At the r2SCAN+rVV10//rev-vdW-DF2 level, AlH3(N(CH3)3) adsorbed on Al/Sc-terminated Al3Sc(111) precovered with 3.0 (Cp) per nm² (2.03 nm² cell) (remark: the same calculation in rev-vdW-DF2 missed its lab check on clean surfaces; the surface itself rearranges; may include a further rebuilding of the surface) shows a ΔE_ads (negative for stable adsorption) of -1.27 eV.
According to detailed balance with unit sticking on rev-vdW-DF2, CO(ads) on HfSi(210) (Si-term., b < c < a) (remark: this method missed its lab check on binding energies) has a log10 of the desorption rate constant in s⁻¹ at 200 °C of 1.8, a log10 of the desorption rate constant in s⁻¹ at 300 °C of 4.3 and a log10 of the desorption rate constant in s⁻¹ at 400 °C of 6.0.
At the r2SCAN on PBEsol geometries level, randomly distributed C interstitials in CoSi2 in Fm-3m (12.1 per 100 lattice sites, begun on the site that a DFT search chose, begun with parallel moments) (remark: the interstitials may not be on their most stable site; many defects may have changed form on relaxing; some light atoms bonded to each other; not fully relaxed; this functional tends to overestimate metals' moments) shows an average local moment magnitude of 0.00 μ_B and a largest local magnetic moment magnitude of 0.04 μ_B.
According to BEEF-vdW on rev-vdW-DF2 geometries, an ordered monolayer of the phosphonic acid C7H9O3P (R-PO(OH)2 → RPO3H* + H*, R = benzyl, H* on a surface anion) on rutile SnO2, clean (110) surface (molecular coverage 2.33 nm⁻², 1 per periodic cell) (remark: not checked against measurements; sensitive to the slab's thickness; protons moved, so the layer isn't quite the equation's product) has an average reaction energy per adsorbate (uncoated surface and gas as reference, negative = favourable) of -3.40 eV.
According to ωB97X-D3(BJ), the gas-phase oxidative addition Cu(acac) + CH3OH → CuH(CH3O)(acac) (acac: acetylacetonate) has a ΔS‡(298 K, 1 bar) relative to separated reactants on the singlet surface of -170.9 J/(mol K) and a ZPVE term in the enthalpy barrier for the singlet channel with respect to infinitely separated reactants of -4.1 kJ mol⁻¹.
At the PBEsol on HSE06 geometries level, Ge on La's site in hexagonal La2O3 in P-3m1 (charge 0, spin 1/2, about C3v symmetry, nucleus: O with 1 Ge at 1.93 Å and 3 La at 2.51 to 2.56 Å, 1.93 Å from the atom with the most spin, mean of 3 alike) (remark: this charge is never the stable one) shows an isotropic part of the ¹⁷O hyperfine tensor of -89.6 MHz, an anisotropic part b of the ¹⁷O hyperfine interaction (A∥ = a_iso + 2b) of -18.3 MHz, a CQ(¹⁷O) of -4.47 MHz and a Voronoi spin population of the atom of 0.136 electrons.
According to PBEsol on r2SCAN geometries, the recoil ejection of SiCl from the surface of β-Si3N4(0001) with 6.0 NH2 and 6.0 NH per nm², then modified (NH2 replaced by Cl: 0.7 per nm²) (COM kick to SiCl along the outward normal, 3 Si-N bonds to slab, group's Si at depth 2.30 Å from topmost atom, A_cell = 1.50 nm², T = 0 K) (remark: not checked against measurements) has an energy to remove a neutral SiCl fragment to infinity without any relaxation of 13.01 eV.
At the harmonic transition-state theory on RPBE//rev-vdW-DF2 level, the reaction CH3NH2* → CH2NH2* + H* on Al/Ru-terminated RuAl(110) shows a lg(k_fwd/s⁻¹) at 200 °C of 4.3, a lg(k_fwd/s⁻¹) at 300 °C of 5.7, a lg(k_fwd/s⁻¹) at 400 °C of 6.7, a common logarithm of the rate constant of the back reaction in s⁻¹ per site, at 300 °C and unit coverages of 5.7 and a log10 of the reactive sticking coefficient at 300 °C of -6.1.
At the PBEsol (partly with r2SCAN force constants) + T-matrix and Boltzmann transport level, Al on Zn's site in zinc-blende ZnSe in F-43m (charge +1, no free-carrier scattering, 1e20 defects/cm³, 300 K, relaxation-time approximation) (remark: the same calculation in r2SCAN missed its lab check on dopants that give free carriers; the defect's scattering is probably a little low) shows a 50% accumulation frequency of the lattice thermal conductivity of 1.2 THz and a phonon MFP at 50% thermal conductivity accumulation of 200 nm.
According to LAK on r2SCAN geometries, an O atom (bonded to 2 Ga and 1 Zn; to 2 Ga and 2 Zn without the defect; 2.19 Å from the defect) at an O vacancy (charge +2; the missing O was bonded to 2 Ga and 2 Zn; nearest metals Ga at 2.2 Å, Zn at 2.4 Å, Zn at 2.5 Å, Ga at 2.6 Å and Ga at 3.2 Å) in amorphous gallium zinc oxide with an atomic Ga:Zn ratio of 1:1 (remark: such values missed their lab check; a learned potential made the glass) has a C_Q(¹⁷O) of 5.13 MHz.
At the hybrid DFT (HSE06) level, a mercury-on-silicon substitution (Hg_{Si}) in 4H-SiC (4H polytype, charge +1, spin 3/2, on the hexagonal site of Si, about C3v symmetry, nucleus: Hg with 4 C at 2.18 to 2.19 Å, part of the defect, 2.18 Å from the atom with the most spin) shows a Voronoi spin population of the atom of 0.300 electrons, an integrated s spin density inside the atomic PAW sphere of -0.038 electrons, a p-projected spin magnetization within the atom's PAW sphere of 0.238 electrons and a Nd↑ − Nd↓ in the atom's PAW sphere of 0.112 electrons.
According to ωB97M-V/SMD//B3LYP-D4, the aqueous cleavage of the Ga-N bond of Ga(OH)F(H2O)-NHGa(OH)2(H2O) (a cluster model of GaN) by HF with H3O⁺ (3 further explicit waters, etchant at 1 mol/L, its parts already together, a path on which the metal first binds the new group) (remark: this method missed its lab check; includes the metal's uptake of water; the metal may hold too few waters; forms with a further bridge, which can be much lower, were left out) has a reactant-complex free energy at 25 °C, referenced to the free reactants of -38.1 kJ mol⁻¹, a ΔG of the intermediate vs. separated reactants (bond intact, new ligand other than H2O on the metal, 25 °C) of -57.8 kJ mol⁻¹, a Gibbs energy of the Ga–N cleavage/H-transfer transition state TS2 at 25 °C relative to the reactants at infinite separation of 15.3 kJ mol⁻¹ and a G(product complex) − G(separated reactants) at 25 °C of -94.8 kJ mol⁻¹.